formula; space group; system; expt.; theory; result
tin tungsten selenide Sn2WSe2; P6_3/mmc, #194; -; -; rev-vdW-DF2; volume per atom 25 Å3/atom
Bi1 Cs4 Dy2 Pr1 S7 Se1 (010) surface; Cm, #8; -; -; r²SCAN; γ_surf 0.4 J m-2
LiCo2Si; Fm-3m; (331) surface, no spin; -; r²SCAN; γ_surf 2.4 J m-2
Ga2 Hg1 P4 Si1 (100) surface; I-4, #82; -; -; r²SCAN; γ_surf 0.8 J m-2
intermetallic Ba2Pt2Zn; I4/mmm, #139; -; -; r²SCAN; "principal plasma energy ratio ħω_p,mid/ħω_p,max 0.43; flat-surface solar absorptance 55 %; visible light transmission (VLT) at 10 nm film thickness 51 %; plasmonic quality factor −ε_1/ε_2 at 633 nm 0.00; optical reflectivity at a wavelength of 633 nm 38 %; absolute reflectance anisotropy between polarizations at 633 nm 15 points"
ScMn2Co4Ga; P4/mmm; (112) surface; -; r²SCAN; γ_surf 1.9 J m-2
LiAlSb4O8; P-4b2; -; -; r²SCAN; computed band gap 2.5 eV
cubic gallium(III) nitride; -; start: r²SCAN; band gap 3.28 eV (zincblende); G0W0@r2SCAN; "min. E_g^dir (G0W0, r2SCAN start) 3.32 eV; difference between the direct and fundamental band gaps (G0W0 from r2SCAN) 0.00 eV"
stannite Cu2CdSiTe4; -; temperature: 600, bands: hse06, carriers: electrons, doping: 19; -; strained cells' stresses (r2SCAN); P-wave modulus (AMSET input) 85 GPa
intermetallic Zr6Os2Ir (110) surface; I4/mmm, #139; -; -; r²SCAN; vacuum work function 3.8 eV
cesium zinc thallium germanide Cs6ZnTl6Ge6; R-3, #148; temperature: 300; -; HSE; κ_L,c (300 K, BTE, HSE06) 0.22 W m-1 K-1
osmium disilicide; C2/m, #12; -; -; GGA-PBEsol; "smallest unscreened plasma frequency for any polarisation direction 1.08 eV; largest plasma energy ħω_p along any direction 2.13 eV; ħω_p,a 1.39 eV; ω_p (E ∥ b) 1.32 eV; intraband plasma frequency for c-axis polarisation 2.13 eV; root mean square Fermi velocity 3.15 10⁵ m/s"
intermetallic MnCo3; Fm-3m, #225; start: r²SCAN; -; G0W0@r2SCAN; "G0W0 electron lifetime at 2 eV 3.8 fs; inelastic mean free path of electrons at 2 eV from one-shot GW 1.3 nm; hot-hole lifetime at 2 eV (G0W0) 5.5 fs; hot-hole inelastic mean free path λ_h at 2 eV from one-shot GW 1.1 nm; inelastic mean free path of electrons at 5 eV from one-shot GW 1.1 nm; λ_maj/λ_min for electrons at 2 eV (G0W0) 25.5"
Tl2CoMnO6; P21/c; -; -; r2SCAN+U; net magnetic moment μ 0.6 Bohr magnetons per atom
rock-salt tantalum mononitride; -; -; -; r²SCAN; "width of the spectral range with hyperbolic behavior 0.00 eV; C* value in CIELAB colour space 2; CIELAB lightness 96; red–green coordinate a* 2; minimum plasma energy over polarizations 10.99 eV; principal plasma energy ratio ħω_p,mid/ħω_p,max 1"
Ba1 Mg3 O12 Tl1 V3; C2/c, #15; temperature: 300; -; HSE; κ_L,c (300 K, BTE, HSE06) 1.55 W m-1 K-1